Calculated properties

| formula | symmetry | system | functional | remark | result |
|---|---|---|---|---|---|
| CaPt3CuB | No. 191 | fixed CaNi3CuB cell | r2SCAN meta-GGA | - | average DOS within approximately ±0.4 eV of the Fermi level 0.222 states/eV per atom |
| BaPbZr2O6 | Amm2 | - | r2SCAN meta-GGA | doubtful | CBM effective mass 0.71 m_e |